* MAX-phase Hf<sub>2</sub>GeC: r²SCAN bulk modulus B<sub>0</sub> 165 GPa
* SnNiO<sub>3</sub> in R3c: r2SCAN+U bulk modulus B<sub>0</sub> 195 GPa
* CaHfP<sub>2</sub>O<sub>8</sub> in C2/m: r²SCAN bulk modulus B<sub>0</sub> 73 GPa
* Ni<sub>4</sub>Mn in I4/m: GGA-PBEsol bulk modulus B<sub>0</sub> 209 GPa
* BiGa<sub>8</sub>Sb<sub>7</sub> in F-43m: r2SCAN+rVV10 bulk modulus B<sub>0</sub> 54 GPa
* PdPb2 in I4/mcm: r²SCAN bulk modulus B<sub>0</sub> 74 GPa
* Al<sub>3</sub>PdTi<sub>2</sub> in P6<sub>3</sub>/mmc: r²SCAN bulk modulus B<sub>0</sub> 132 GPa
* Zn<sub>2</sub>PdTi<sub>3</sub> in P4mm: r²SCAN bulk modulus B<sub>0</sub> 137 GPa
* K2NaInAs2 in Ibam: r2SCAN+rVV10 bulk modulus B<sub>0</sub> 25 GPa
* Cd<sub>5</sub>Co<sub>2</sub>Hf<sub>4</sub> in P2/m: r²SCAN bulk modulus B<sub>0</sub> 96 GPa
* ThCo2B2 in I4/mmm: r²SCAN bulk modulus B<sub>0</sub> 180 GPa
* GaIrLi<sub>2</sub> in F-43m: r²SCAN bulk modulus B<sub>0</sub> 105 GPa